Simulation summary

compound & symmetry & theory & result \\
\hline
Sc$_3$LuS$_4$F$_4$ & I4mm & DFT (PBEsol) & polycrystalline longitudinal sound velocity 6.401 km s⁻¹; polycrystalline shear wave velocity 3.529 km s⁻¹; elastic Debye temperature θ$_D$ 488.2 K \\
AgVZr & P4/nmm & SCAN & D(E) averaged from about 0.2 eV below to about 0.2 eV above E$_F$ 0.809 states/eV per atom \\